Simulation summary

| formula | space group | functional | volume per atom [Å^3/atom] |
|---|---|---|---|
| rhombohedral GaB6P7 | R3m | DFT (PBEsol) | 12.5 |